{"formula": "Si(110)/SiO2 interface, model 2", "case": "Si dangling bond (backed by three Si, a centre of the Pb family) near the interface, depth in Si = 1.2 Å, relative to interface 1", "xc": "HSE06", "remark": "one site in one model", "total spin moment in charge state -1 [μB]": 0.00, "shortest bond length of the Si atom, to Si, charge state -1 [angstrom]": 2.364, "q_IAO(Si), charge state -1 [e]": -0.37}
{"formula": "hydrogen at an interstitial site near the junction of monoclinic-phase ZrO2(001) and amorphous SiO2", "case": "depth of 0.9 Å in amorphous SiO2 from interface 1, 1 O neighbor(s) in charge state +1, 1 Si neighbor(s) in charge state -1", "xc": "HSE06", "remark": "one site in one model; its depth differs with its charge", "total spin moment in charge state +1 [μB]": 0.00, "nearest-neighbour distance of the H atom (H–O), q = +1 [angstrom]": 0.963, "q_IAO(H), charge state +1 [e]": 0.41}
{"formula": "an O vacancy near the interface of nitrided SiO2 on the polar faces of 4H-SiC", "case": "0.6 Å into the amorphous SiO2 from interface 2, the C face, (000-1), of 4H-SiC against nitrided SiO2, at a site bonded to 1 C + 1 Si", "xc": "HSE06", "remark": "one site in one model", "total spin moment in charge state -1 [μB]": 1, "shortest C–Si separation across the vacancy, charge state -1 [angstrom]": 3.93, "maximum Hirshfeld spin moment on a single atom (Si), charge state -1 [μB]": 0.63}
{"formula": "vacant O site near the interface of (001)-oriented monoclinic HfO2 on amorphous SiO2", "case": "1.5 Å into the monoclinic HfO2 layer from interface 1, 3-fold coordinated by Hf", "xc": "HSE06", "remark": "one site in one model", "total spin moment in charge state -2 [μB]": 0.00, "shortest Hf-Hf distance across the vacancy in charge state -2 [angstrom]": 3.34}
{"formula": "V_O–N complex near the a-SiO2/a-InGaZnO4 interface", "case": "0.7 Å from interface 2 on the amorphous InGaZnO4 side", "xc": "HSE06", "remark": "one site in one model; its depth differs with its charge", "total spin moment in charge state +3 [μB]": 0.00, "nearest-neighbour distance of the N atom (N–O), q = +3 [angstrom]": 1.203, "q_IAO(N), charge state +3 [e]": -0.08}
{"formula": "interstitial nickel within the layer of free-standing single-layer 2H-MoSe2", "xc": "HSE06", "remark": "the same atoms are lower as another defect; such sites, shapes and spins missed their lab check", "total magnetic moment (spin only) in charge state -1 [μB]": 1, "d(Ni–Se) to the nearest neighbour at q = -1 [angstrom]": 2.23, "Bader (QTAIM) charge of the Ni atom, q = -1 [e]": -0.07}
{"formula": "near-interface N_O plus H in an a-Al2O3/a-InGaZnO4 stack", "case": "2.5 Å from interface 1 on the amorphous InGaZnO4 side", "xc": "HSE06", "remark": "one site in one model; the passivant doesn't stay bonded at the defect", "total spin moment in charge state +4 [μB]": 2, "maximum Hirshfeld spin moment on a single atom (N), charge state +4 [μB]": 1.19}
{"formula": "O vacancy with added NH near the interface of amorphous HfO2 on amorphous In2O3", "case": "2.4 Å from interface 1 on the amorphous In2O3 side", "xc": "HSE06", "remark": "one site in one model; the passivant doesn't stay bonded at the defect", "total spin moment in charge state +4 [μB]": 2, "maximum Hirshfeld spin moment on a single atom (N), charge state +4 [μB]": 0.97}
{"formula": "Cr_Mo with an adjacent Te vacancy in freestanding single-layer 2H-MoTe2", "xc": "HSE06", "remark": "may be a broken-symmetry spin state; such sites, shapes and spins missed their lab check", "total magnetic moment (spin only) in charge state +1 [μB]": 3, "total magnetic moment (spin only) in charge state 0 [μB]": 2, "total magnetic moment (spin only) in charge state -2 [μB]": 4}
{"formula": "O vacancy near the o-Hf0.5Zr0.5O2(100)/a-SiO2 interface", "case": "site in the amorphous SiO2 film, 5.7 Å off interface 1, CN = 2 (Si)", "xc": "HSE06", "remark": "one site in one model", "total spin moment in charge state 0 [μB]": 0.00, "shortest Si-Si distance across the vacancy in charge state 0 [angstrom]": 2.38}
{"formula": "Fe_Mo with an adjacent S vacancy in freestanding single-layer 2H-MoS2", "xc": "HSE06", "remark": "may be a broken-symmetry spin state; such sites, shapes and spins missed their lab check", "total magnetic moment (spin only) in charge state +1 [μB]": 1}
{"formula": "Si_S in free-standing monolayer 1T-HfS2", "xc": "HSE06", "remark": "a carrier spreads over the cell; such sites, shapes and spins missed their lab check", "total magnetic moment (spin only) in charge state +1 [μB]": 1, "d(Si–S) to the nearest neighbour at q = +1 [angstrom]": 2.34, "Δz of Si above the outermost atomic plane (q = +1) [angstrom]": 0.73, "Bader (QTAIM) charge of the Si atom, q = +1 [e]": 0.47}
{"formula": "Si dangling bond (backed by two Ge and one Si) with B in place of the Si near the interface of HfO2/SiO2 on Si0.75Ge0.25(001) strained to Si", "case": "Si0.75Ge0.25 side of interface 4, the lower (001) face of Si0.75Ge0.25 against SiO2, 0.6 Å in", "xc": "HSE06", "remark": "one site in one model", "total spin moment in charge state 0 [μB]": 0.00, "nearest-neighbour distance of the B atom (B–Ge), q = 0 [angstrom]": 2.046, "q_IAO(B), charge state 0 [e]": -0.39}
{"formula": "Si dangling bond (backed by three N) with added H near the interface of SiO2 on Si3N4 (model 2)", "case": "5.4 Å from interface 1 on the amorphous Si3N4 side", "xc": "HSE06", "remark": "one site in one model", "total spin moment in charge state 0 [μB]": 0.00}
{"formula": "one He atom on defective freestanding ML h-BN (single V_B)", "case": "at the penetration transition state", "xc": "RPBE-D3(0) on r2SCAN+rVV10 geometries", "total spin moment Ms [μB]": 1, "size of the largest atomic moment that opposes the main one (in its PAW sphere) [μB]": 0.61, "size of the largest atomic moment (in its PAW sphere) [μB]": 0.62}
{"formula": "an adatom of F on free-standing monolayer GaSe", "xc": "HSE06", "remark": "the same atoms are lower as another defect; such sites, shapes and spins missed their lab check", "total magnetic moment (spin only) in charge state +1 [μB]": 0.0, "d(F–Ga) to the nearest neighbour at q = +1 [angstrom]": 1.76, "Δz of F above the outermost atomic plane (q = +1) [angstrom]": 2.32, "Bader (QTAIM) charge of the F atom, q = +1 [e]": -0.74, "total magnetic moment (spin only) in charge state 0 [μB]": 1, "d(F–Ga) to the nearest neighbour at q = 0 [angstrom]": 1.77}